DFT results

At the rVV10 level, As4Se4IBr3 (Cm) shows a formation energy from the elements of -0.4 eV per atom.

At the PBEsol+D3(BJ) level, B$_{2}$C$_{8}$HgN$_{8}$ (P$\bar{3}$m1) shows a formation energy from the elements of 0.4 eV per atom.